Simulation summary

With optB88-vdW, we obtain for γ-indium monoselenide a volume of 30.9 Å³/atom.

Calculations on Pt8Ge3Si5 in Pm (+2% uniaxial strain along [100]) with PET-OMAD-S (machine-learned potential) yield a volume of 15.4 Å³/atom.

Calculations on NaSrIn₃P₄ (sodium strontium indium phosphide) in #215 with DFT-PBEsol yield a volume of 27.2 Å³/atom.

With PET-MAD-S 1.6 (machine-learned potential), we obtain for GaAl₆NAs₆ in #8 a volume of 20.6 Å³/atom.